DFT results

Formula  Symmetry  Theory  ΔH_mix relative to MgScTa (I4mm) and CdScTa (I4mm) [meV per atom]
Ta3Sc3CdMg2  Fmm2, orthorhombic  GGA-PBEsol  -15.43